crystal & symmetry & system & theory & remark & result \\
\hline
hexagonal AlCu3La2 & P63/mmc, #194 & (10-10) surface plane, slab thickness = 4.8 Å & HSE06 & - & density of states within about 0.2 eV of the Fermi level 0.730 states/eV per atom \\
Ba3AuAg3 & - & (100) film, about 11 Å thick (on the ordered crystal's own axes) & r2SCAN & - & density of states within about 0.2 eV of the Fermi level 0.593 states/eV per atom \\
trigonal As (arsenic) & P-3m1, #164 & - & HSE06+D3(BJ) & - & density of states within about 0.2 eV of the Fermi level 0.074 states/eV per atom \\
tetragonal AuRh2Hf2 & P4/mbm, #127 & (101) surface plane, slab thickness = 10.3 Å & optB88-vdW & doubtful & density of states within about 0.2 eV of the Fermi level 0.634 states/eV per atom \\
cubic YPo & Fm-3m, #225 & (001) surface plane, slab thickness = 12.5 Å & PBEsol & - & density of states within about 0.2 eV of the Fermi level 0.641 states/eV per atom \\
cubic AlNiIrZr & F-43m, #216 & - & LDA & - & density of states within about 0.2 eV of the Fermi level 0.661 states/eV per atom; mean Fermi velocity 3.922 10⁵ m/s \\
trigonal Ni2CoMo2Si4 & P-3m1, #164 & (10-10) surface plane, slab thickness = 6.5 Å & LDA & - & density of states within about 0.2 eV of the Fermi level 0.715 states/eV per atom \\
AlZr6As2 & - & slab model of the (10-10) surface, thickness: approx. 13 Å, indexing: ordered cell, substitution: Ti for outermost Zr & HSE06 & - & density of states within about 0.2 eV of the Fermi level 0.374 states/eV per atom; spin polarisation near the Fermi level 0.28 %; largest spin moment on one atom 1.333 μB \\